DFT results

Task: estimate the r2SCAN result for Co7Fe9 (space group Pm-3m, No. 221).
Answer: permittivity at 633 nm (ε1) -0.81 and permittivity at 633 nm (ε2) 19

Task: estimate the r2SCAN result for NiAsP (space group Pmn2_1, No. 31).
Answer: permittivity at 633 nm (ε1) 12 and permittivity at 633 nm (ε2) 32

Task: estimate the r2SCAN result for Ir3CaGe2 (space group P6/mmm, No. 191).
Answer: permittivity at 633 nm (ε1) -4.3 and permittivity at 633 nm (ε2) 15

Task: estimate the r2SCAN result for GaZnPtIr (space group Pmmm, No. 47).
Answer: permittivity at 633 nm (ε1) -1.4 and permittivity at 633 nm (ε2) 17

Q: What does r2SCAN give for AgPd6Ge (space group P4/mmm, No. 123)?
A: The permittivity at 633 nm (ε1) is -7.8 and the permittivity at 633 nm (ε2) is 20.

Q: What does r2SCAN give for BiPd2Ca2 (space group Immm, No. 71)?
A: The permittivity at 633 nm (ε1) is 2.6 and the permittivity at 633 nm (ε2) is 18.

Task: estimate the r2SCAN result for Al16Pd9Sr2 (space group Immm, No. 71).
Answer: permittivity at 633 nm (ε1) -8.8 and permittivity at 633 nm (ε2) 12

Q: What does r2SCAN+rVV10 give for InSe (space group Pmmn, No. 59)?
A: The permittivity at 633 nm (ε1) is 12 and the permittivity at 633 nm (ε2) is 5.4.

Q: What does r2SCAN give for Ag4Cu (space group C2/m, No. 12)?
A: The permittivity at 633 nm (ε1) is -16 and the permittivity at 633 nm (ε2) is 2.0.

Q: What does r2SCAN give for Sc3Mg (space group P4/mmm)?
A: The permittivity at 633 nm (ε1) is -4.2 and the permittivity at 633 nm (ε2) is 15.

Task: estimate the r2SCAN result for AgMg3Sr2 (space group R-3m, No. 166).
Answer: permittivity at 633 nm (ε1) -14 and permittivity at 633 nm (ε2) 7.2

Q: What does r2SCAN give for SnZn6Ca2 (space group P-3m1, No. 164)?
A: The permittivity at 633 nm (ε1) is -19 and the permittivity at 633 nm (ε2) is 21.

Task: estimate the r2SCAN result for ordered ZrSb0.5P0.5 (space group P6_3/mmc, No. 194).
Answer: permittivity at 633 nm (ε1) 5.4 and permittivity at 633 nm (ε2) 16

Q: What does r2SCAN give for beta-AlLi (space group Fd-3m, No. 227)?
A: The permittivity at 633 nm (ε1) is 10 and the permittivity at 633 nm (ε2) is 46.

Q: What does r2SCAN give for Cu3Ag (space group P21/m)?
A: The permittivity at 633 nm (ε1) is -11 and the permittivity at 633 nm (ε2) is 7.5.

Task: estimate the r2SCAN result for Zn4Ag2Cu3 (space group C2/m, No. 12).
Answer: permittivity at 633 nm (ε1) -12 and permittivity at 633 nm (ε2) 5.4